DFT results

Co2Fe3 (I4/mmm), ε_biax = +2.25% in the (001) plane / DFT (PBEsol) / a-axis lattice constant 2.862 Å / cell length c 13.71 Å / density 8.445 g/cm3 / average nearest-neighbour interatomic distance 2.441 Å / smallest first-neighbour distance of cobalt 2.441 Å / longest Co bond length in the first coordination shell 2.442 Å
GaInSb2 (P3m1) / DFT (PBE) / a-axis lattice constant 4.530 Å / cell length c 7.481 Å / density 5.346 g/cm3 / average nearest-neighbour interatomic distance 2.744 Å